Calculations on a neutral molybdenum vacancy in MoSc2O6 (space group P42/mnm) (periodic cell with 36 atoms) with r²SCAN yield a total magnetic moment per cell of 2 μB and a largest atomic spin magnetic moment of 0.798 μB.
With r²SCAN, we obtain for Au substituting for Cd in CdSnO3 (space group Pnma) (1 in 8) a total magnetic moment per cell of 1 μB and a largest atomic spin magnetic moment of 0.500 μB.
With r²SCAN+rVV10, we obtain for a cadmium atom occupying an aluminum lattice site in NbAlO4 (space group I41md) (1 in every 6 substituted) a total magnetic moment per cell of 1 μB and a largest atomic spin magnetic moment of 0.708 μB.
Calculations on a neutral gallium vacancy (site 6 of 7) in Ga7PAs6 (space group Cm) (periodic cell with 42 atoms) with GGA-PBEsol (remark: doubtful: the moment doesn't fit the electron count, so bands are partly filled on this k-mesh) yield a total magnetic moment per cell of 0.637 μB and a largest atomic spin magnetic moment of 0.068 μB.
With GGA-PBEsol, we obtain for a neutral arsenic vacancy in BeNaAs (space group P63/mmc) (periodic cell with 54 atoms) a total magnetic moment per cell of 0.926 μB and a largest atomic spin magnetic moment of 0.029 μB.
Calculations on a niobium atom occupying a cadmium lattice site in CdTe (dopant: Nb, 6.25%) with r²SCAN (remark: doubtful: the moment doesn't fit the electron count, so bands are partly filled on this k-mesh) yield a total magnetic moment per cell of 2.75 μB and a largest atomic spin magnetic moment of 1.899 μB.
With GGA-PBEsol, we obtain for a zinc atom occupying a copper lattice site in CuAsO4 (space group I-4) (1 in every 4 substituted) a total magnetic moment per cell of 0.960 μB and a largest atomic spin magnetic moment of 0.099 μB.
Calculations on an iron atom occupying a zirconium lattice site in V2ZrO7 (space group Pa-3) (1 in every 4 substituted) with SCAN+rVV10 yield a total magnetic moment per cell of 2.001 μB and a largest atomic spin magnetic moment of 1.551 μB.
With MS-PBEl, we obtain for a bromine atom occupying an oxygen lattice site (2-fold site) in wolframite-type VInO4 (space group P2/c) (1 in every 16 substituted) a total magnetic moment per cell of 0.999 μB and a largest atomic spin magnetic moment of 0.949 μB.
With GAM, we obtain for a rhodium atom occupying a copper lattice site in 3R delafossite CuYO2 (dopant: Rh, 14.3%) a total magnetic moment per cell of 2 μB.
Calculations on a tantalum atom occupying a magnesium lattice site in chalcopyrite MgSiP2 (space group I-42d) (1 in every 10 substituted) with AK13 yield a total magnetic moment per cell of 0.994 μB and a largest atomic spin magnetic moment of 0.634 μB.
With r²SCAN+rVV10, we obtain for a neutral palladium vacancy (12-fold site) in Pd5VAs (space group P4/mmm) (periodic cell with 28 atoms) (remark: doubtful) a total magnetic moment per cell of 7.961 μB.
With SCAN+rVV10, we obtain for a fluorine atom occupying an oxygen lattice site (site 4 of 4) in KSO4 (space group P-1) (1 in every 16 substituted) a total magnetic moment per cell of 1 μB and a largest atomic spin magnetic moment of 0.470 μB.
Calculations on a tin atom occupying an aluminum lattice site in AlAs (dopant: Sn, 12.5%) with DFT-LDA (remark: doubtful) yield a total magnetic moment per cell of 0.000 μB and a largest atomic spin magnetic moment of 0.000 μB.
Calculations on a neutral phosphorus vacancy (site 1 of 2) in MnBaP2O7 (space group P-1) (periodic cell with 44 atoms) with r²SCAN yield a total magnetic moment per cell of 15 μB and a largest atomic spin magnetic moment of 3.468 μB.
Calculations on a carbon atom occupying an oxygen lattice site (6-fold site) in A-type Gd2O3 (1 in every 18 substituted) with BEEF-vdW yield a total magnetic moment per cell of 86 μB and a largest atomic spin magnetic moment of 6.777 μB.
Calculations on a nickel atom occupying a chromium lattice site in CrNaSe2 (space group P-3m1) (1 in every 9 substituted) with r²SCAN yield a total magnetic moment per cell of 25 μB and a largest atomic spin magnetic moment of 3.076 μB.
Calculations on a zinc atom occupying a germanium lattice site (site 1 of 2) in α-Ge3N4 (1 in every 12 substituted) with r²SCAN yield a total magnetic moment per cell of 2 μB and a largest atomic spin magnetic moment of 0.524 μB.
Calculations on Hg substituting for In (site 2 of 3) in In2PAs (space group I212121) (1 in 16) with DFT-LDA (remark: doubtful) yield a total magnetic moment per cell of 0.058 μB and a largest atomic spin magnetic moment of 0.017 μB.
With r²SCAN, we obtain for a nitrogen atom occupying an oxygen lattice site (site 6 of 7) in Zn2SeMoO7 (space group P21) (1 in every 28 substituted) a total magnetic moment per cell of 1 μB and a largest atomic spin magnetic moment of 0.626 μB.
Calculations on a cadmium atom occupying a scandium lattice site in ScY2N3 (space group Cmc21) (dopant: Cd, 25%) with DFT-LDA (remark: doubtful) yield a total magnetic moment per cell of 0.001 μB and a largest atomic spin magnetic moment of 0.000 μB.
Calculations on a neutral native phosphorus interstitial in stillwellite-type PbBPO5 (periodic cell with 24 atoms) with optB86b-vdW yield a total magnetic moment per cell of 1 μB and a largest atomic spin magnetic moment of 0.266 μB.
With r²SCAN+rVV10, we obtain for a neutral hydrogen vacancy (next to 1 O) in K2H6CoP2O8 (space group C2/m) (periodic cell with 38 atoms) a total magnetic moment per cell of 7 μB and a largest atomic spin magnetic moment of 2.982 μB.
With r²SCAN+D3(BJ), we obtain for a neutral Cl-on-Pb antisite in La2PbCl2 (space group P-3m1) (30-atom cell) (remark: doubtful: the moment doesn't fit the electron count, so bands are partly filled on this k-mesh) a total magnetic moment per cell of 1.188 μB and a largest atomic spin magnetic moment of 0.091 μB.
Calculations on a cobalt atom occupying a beryllium lattice site in zinc-blende BeS (1 in every 27 substituted) with r²SCAN+rVV10 yield a total magnetic moment per cell of 3 μB and a largest atomic spin magnetic moment of 2.365 μB.
Calculations on a neutral Bi vacancy in LaBiO3 (space group R-3) (30-atom cell) with optB88-vdW yield a total magnetic moment per cell of 1 μB and a largest atomic spin magnetic moment of 0.178 μB.
With GGA-PBEsol, we obtain for a neutral gallium vacancy in Al2GaP3 (space group P63mc) (periodic cell with 36 atoms) (remark: doubtful) a total magnetic moment per cell of 0.374 μB and a largest atomic spin magnetic moment of 0.089 μB.
Calculations on a neutral sulfur antisite on the molybdenum site (next to 1 S, 1 Se and 4 Te) in Mo2SSeTe2 (space group Pm) (periodic cell with 36 atoms) with r²SCAN+rVV10 yield a total magnetic moment per cell of 0.000 μB and a largest atomic spin magnetic moment of 0.206 μB.
Calculations on a manganese atom occupying a hafnium lattice site in cubic Hf3N4 (1 in every 12 substituted) with optB88-vdW (remark: doubtful: the moment doesn't fit the electron count, so bands are partly filled on this k-mesh) yield a total magnetic moment per cell of 3.392 μB and a largest atomic spin magnetic moment of 3.225 μB.
Calculations on a neutral native hafnium interstitial in Ti2WHfO8 (space group C2) (periodic cell with 36 atoms) with HSE yield a total magnetic moment per cell of 4 μB.
With GGA-PBEsol, we obtain for a potassium atom occupying a radium lattice site in SnZrRa2O6 (space group Fm-3m) (1 in every 8 substituted) (remark: doubtful) a total magnetic moment per cell of 1 μB.
Calculations on Co substituting for Ni in Rb2NaNiF6 (space group Fm-3m) (1 in 4) with r²SCAN yield a total magnetic moment per cell of 13 μB and a largest atomic spin magnetic moment of 3.316 μB.